Simulation summary

Formula; Case; Method; Remark; (+1/0) charge transition level above the VBM of 4H-SiC [eV]
C DB backed by three Si atoms near the interface of SiO2 with the polar faces of 4H-SiC, interface model 3; C-face (000-1) 4H-SiC under study at interface 2 with SiO2, defect depth 0.9 Å in the 4H-SiC; HSE06; "one site in one model; one charge is only metastable; this method failed its lab check"; -0.08